{"formula": "BiSbTe₃", "sg": "P2/m", "case": "Ta_Sb, ordered alloy", "xc": "r²SCAN+rVV10", "nearest-neighbour Ta–Te distance, charge state +2 [Å]": 2.78, "off-center displacement of Ta (charge state +2) [Å]": 0.11, "nearest-neighbour Ta–Te distance, charge state +1 [Å]": 2.82, "off-center displacement of Ta (charge state +1) [Å]": 0.11, "nearest-neighbour Ta–Te distance, charge state 0 [Å]": 2.79, "off-center displacement of Ta (charge state 0) [Å]": 0.09}